Within r2SCAN+rVV10, the etch step ClF3(g) → ClF (on 1 Si) + 2 F (each on 1 Si) (ClF3 breaking its Cl-F bond) on bare (0001) surface of β-Si3N4 (1.50 nm² cell) (remark: not checked against measurements; no saddle was found; the surface is metastable, as it has a lower form) is found to have a forward barrier from the starting geometry of the path of 0.00 eV.
The reaction O-Zr(C5H5)(OH)2* + H2O → O-Zr(OH)3* + CpH (co-reactant's ligand exchange; following O-H* + ZrCp(NMe2)3 → O-Zr(C5H5)(NMe2)2* + HNMe2 and then O-Zr(C5H5)(NMe2)2* + H2O → O-Zr(C5H5)(NMe2)(OH)* + HNMe2 and then O-Zr(C5H5)(NMe2)(OH)* + H2O → O-Zr(C5H5)(OH)2* + HNMe2; the grafted Zr is bonded to one O of the surface) on α-cristobalite SiO2(101) with 4.9 single silanols per nm² (1.63 nm² cell) was studied in RPBE//r2SCAN+rVV10 (remark: r2SCAN+rVV10 missed its lab check on barriers; a higher saddle may lie on the way; a lower path may exist), where its reaction barrier with respect to the adsorbed initial state equals 0.79 eV, its barrier height measured from the separated reactants equals 0.75 eV, its E_a,rev (from adsorbed products) equals 0.64 eV and its overall ΔE‡ including the desorption step (greatest rise from any state to any that follows it) equals 0.79 eV.
Within r2SCAN+rVV10, the etch step (*Si)Si(OH)3 + H2O(g) + NH3(g) → *SiH + NH3(g) + Si(OH)4(g) (H2O breaking the last Si-Si back bond, with NH3 as the proton's relay; once the site has reacted with 2 H2O) on Si(110) surface with each topmost Si atom bonded to one H atom (1.25 nm² cell) (remark: this method missed its lab check on barriers; a higher saddle may lie on the way; the saddle covers only a later part of the step) is found to have a forward barrier from the starting geometry of the path of 0.81 eV and an energy of the transition state with respect to the infinitely separated reactants of -1.07 eV.
Within HSE06-D3(BJ)//r2SCAN+rVV10, the reaction Zn(CH3)2(g) → ZnCH3* + CH3* (dissociative adsorption; ZnCH3 goes to the As atom and CH3 to the Ga atom) at two bonded surface atoms (bare Ga and bare As) on (2×2) reconstruction of clean GaAs(111)A (1.66 nm² cell) (remark: r2SCAN+rVV10 missed its lab check on barriers; a lower path may exist) is found to have an energy barrier measured from the adsorbed state of 0.15 eV, an E_TS − E(separated reactants) of -0.44 eV, an activation energy for the back reaction of 1.43 eV and a maximum uphill energy along the reaction pathway, from any state to any later one of 0.15 eV.
The reaction O-AlEt2* + H2O2 → O-AlEt(OEt)* + H2O (oxidant's insertion; following O-H* + AlEt3 → O-AlEt2* + C2H6; the grafted Al is bonded to one O and one OH of the surface) on hydroxyl-covered α-Al2O3(0001) surface bearing 15.3 bridging OH groups nm⁻² (1.37 nm² cell) was studied in rev-vdW-DF2//r2SCAN+rVV10 (remark: not checked against measurements), where its energy barrier measured from the adsorbed state equals 0.32 eV, its E_TS − E(separated reactants) equals -0.50 eV, its activation energy of the reverse reaction starting from the adsorbed products equals 4.28 eV and its E_a,overall incl. desorption (largest energy increase from any state to a later one) equals 0.46 eV.
The reaction N2H4(g) → N2H3* + H* (dissociative adsorption; N2H3 goes to the Al atom and H to the N atom) at two top atoms that face each other across a trough (bare Al and bare N) on clean AlN(10-10) (1.23 nm² cell) was studied in rev-vdW-DF2//r2SCAN+rVV10 (remark: r2SCAN+rVV10 missed its lab check on barriers), where its reaction barrier with respect to the adsorbed initial state equals 0.06 eV, its barrier height measured from the separated reactants equals -2.56 eV and its backward energy barrier equals 0.61 eV.
The reaction N2H4(g) → NH2* + NH2* (dissociative adsorption; NH2 goes to the N atom and NH2 to the In atom) at two top atoms that face each other across a trough (bare In and bare N) on clean (10-10) surface of InN (1.61 nm² cell) was studied in rev-vdW-DF2//r2SCAN+rVV10 (remark: r2SCAN+rVV10 missed its lab check on barriers; a barrierless path may exist), where its energy barrier measured from the adsorbed state equals 1.89 eV, its E_TS − E(separated reactants) equals 0.15 eV and its activation energy for the back reaction equals 1.96 eV.
The etch step (*Ge)2(*GeBr)GeBr + H2O(g) → (*Ge)2GeBr(OH) + *GeHBr (H2O breaking the Ge-Ge dimer bond) on Ge(100)-(2×1):Br with one Br per dimer atom (1.28 nm² cell) was studied in rev-vdW-DF2//r2SCAN+rVV10 (remark: r2SCAN+rVV10 missed its lab check on barriers), where its activation energy E_a with respect to the adsorbed reactant state equals 1.65 eV, its energy of the transition state with respect to the infinitely separated reactants equals 1.18 eV, its energy barrier for the reverse reaction equals 0.21 eV and its largest energy rise from any state to a later one on the reaction profile (overall barrier) equals 1.65 eV.
The reaction SiH2Cl2(g) + H* → SiHCl2* + H2(g) (exchange with a surface group; the two bonds swap partners) at a surface Sn atom next to Ge on H-covered Ge(001)-2×1 (2.56 nm² cell) was studied in ωB97M-V//r2SCAN+rVV10 with a CCSD(T) cluster correction (remark: not checked against measurements; a lower path may exist), where its energy barrier measured from the adsorbed state equals 2.48 eV, its E_TS − E(separated reactants) equals 2.15 eV, its activation energy of the reverse reaction starting from the adsorbed products equals 2.65 eV and its E_a,overall incl. desorption (largest energy increase from any state to a later one) equals 2.48 eV.
The ligand transfer F* + Zn(acac)2 → acac* + ZnF(acac), which hands acac to a top Li atom (originally bonded to 5 F) on LiF(100) (1.18 nm² cell) was studied in RPBE//r2SCAN+rVV10 (remark: r2SCAN+rVV10 missed its lab check on barriers; a higher saddle may lie on the way; crowded by its periodic images; no saddle was found; the ligand ends on another atom), where its energy barrier from the adsorbed state equals 0.74 eV and its E_a,overall (largest rise from any state to a later one, incl. desorption) equals 1.62 eV.
The reaction W-O + H2S → W-SH + H-O of one molecule with one W-O bond in amorphous WO3 network (at one 1.94 Å bond picked for a low transition state, with the attacked W bonded to 5 O, and the leaving O to 2 W at an angle of 105° to the bond) was studied in rev-vdW-DF2 on r2SCAN+rVV10 geometries (remark: barely checked against measurements; a learned potential made the glass; other bonds change too; its cells are open ones, with large voids; probably about 0.2 eV too low, to judge by coupled cluster on molecules; the search is unsure in glasses with a metal; the attacked bond doesn't fully break), where its ΔE‡ relative to the molecule's lowest minimum beside the bond equals 0.67 eV.
The reaction SiH2Cl* + H* → SiH2* + HCl(g) (elimination from an adsorbed fragment; the group's Cl leaves with the other site's H, and its Si atom bonds to that site) at the two atoms of one dimer (Si-SiH2Cl and Si-H) on otherwise H-saturated 3C-SiC(001)-2×1 slab (1.52 nm² cell) was studied in ωB97M-V//r2SCAN+rVV10 (remark: not checked against measurements; a higher saddle may lie on the way; other bonds change too), where its activation energy equals 3.18 eV and its activation energy of the reverse reaction starting from the adsorbed products equals 0.34 eV.
The reaction OMe* + H* → MeOH (ligand's removal by adsorbed hydrogen; following MeOH → OMe* + H*) on bare Ta(110) (1.23 nm² cell) was studied in RPBE//r2SCAN+rVV10 (remark: not checked against measurements), where its activation energy equals 2.34 eV, its activation energy of the reverse reaction starting from the adsorbed products equals 0.13 eV and its E_a,overall incl. desorption (largest energy increase from any state to a later one) equals 2.46 eV.
The etch step F2(g) → F (on a further Ge) + F (on the site's neighbour Si and a further Ge), with the surface's Si-Ge parted (the first reaction of F2 near the Si-Si back bond of (*Si)2SiF2; once the site has reacted with 1 F2) on Si0.5Ge0.5(100)-(2×1):F (one F per dimer atom) (near the site: one Si that starts bonded to Si at 2.33, Ge at 2.39, Ge at 2.39 and Ge at 2.40 Å, 1.22 nm² cell) was studied in HSE06-D3(BJ)//r2SCAN+rVV10 (remark: r2SCAN+rVV10 missed its lab check on barriers; another bond may react more easily; one random arrangement of the alloy), where its activation energy E_a with respect to the adsorbed reactant state equals 0.11 eV, its energy of the transition state with respect to the infinitely separated reactants equals 0.11 eV, its energy barrier for the reverse reaction equals 4.68 eV and its largest energy rise from any state to a later one on the reaction profile (overall barrier) equals 0.11 eV.
Within ωB97M-V//r2SCAN+rVV10, the ligand transfer F* + Si(CH3)4 → CH3* + SiF(CH3)3, which hands CH3 to the added Zr atom (originally bonded to 6 F) on (100) surface of β-ZrF4 with one ZrF4 unit added (1.54 nm² cell) (remark: r2SCAN+rVV10 missed its lab check on barriers; a lower path may exist) is found to have an energy barrier from the adsorbed state of 1.57 eV, an E_TS − E_separated reactants of 1.09 eV, an E_a,rev (from the adsorbed products) of 1.23 eV and an E_a,overall (largest rise from any state to a later one, incl. desorption) of 1.57 eV.
The reaction O-H* + BCl3 → O-BCl2* + HCl (first ligand exchange) on hydroxylated HfO2(-111) of the monoclinic phase, with 2.3 terminal and 2.3 bridging OH groups per nm² (1.31 nm² cell) was studied in rev-vdW-DF2//r2SCAN+rVV10 (remark: r2SCAN+rVV10 missed its lab check on barriers; a higher saddle may lie on the way; other bonds change too; the saddle may be that of another motion), where its reaction barrier with respect to the adsorbed initial state equals 0.77 eV.
The reaction AlMe3 → AlMe2* + Me* (dissociative adsorption) on uncovered Re(0001) surface (1.05 nm² cell) was studied in rev-vdW-DF2//r2SCAN+rVV10 (remark: r2SCAN+rVV10 missed its lab check on barriers), where its energy barrier measured from the adsorbed state equals 0.02 eV, its E_TS − E(separated reactants) equals -1.71 eV, its activation energy for the back reaction equals 0.41 eV and its maximum uphill energy along the reaction pathway, from any state to any later one equals 0.02 eV.
Within r2SCAN+rVV10, the reaction B-C + CH3OH → B-OCH3 + H-C of one molecule with one B-C bond in a-SiBCN (8 at.% H, Si28B24N54C8H10 supercell) (at one 1.6 Å bond picked as typical, with the attacked B bonded to 2 N and 1 C, and the leaving C to 2 B and 2 Si at angles of 92°, 118° and 121° to the bond) (remark: barely checked against measurements; the glass is a bond-switching model; other bonds change too; this glass's gap and easiest reactions may be those of defects; probably about 0.2 eV too low, to judge by coupled cluster on molecules; includes the molecule's move from another atom, where it may react more easily) is found to have a ΔE‡ relative to the molecule's lowest minimum beside the bond of 3.41 eV.
Within rev-vdW-DF2//r2SCAN+rVV10, the reaction CH3* + H* → CH4(g) (recombinative desorption) at two top atoms that face each other across a trough (Ga-CH3 and N-H) on otherwise clean (10-10)-oriented GaN surface (1.32 nm² cell) (remark: r2SCAN+rVV10 missed its lab check on barriers) is found to have an activation energy of 1.45 eV and an activation energy of the reverse reaction starting from the adsorbed products of 0.67 eV.